Computed values

Ba3O2Cl2 (C2/m)
functional: r²SCAN+rVV10
theoretical Eg: 2.90 eV

Al(NH3)2I3 (C2/m)
functional: r²SCAN+rVV10 shifted to the HSE06 gap
direct absorption onset at α = 1 μm⁻¹: 3.75 eV
theoretical optical absorption onset relative to Eg: 0.52 eV
direct absorption onset at α = 10 μm⁻¹: 5.01 eV
direct absorption coefficient at 589 nm: 0.00 per μm
ideal solar cell efficiency η (thickness L = 0.5 μm, direct absorption): 0.4 %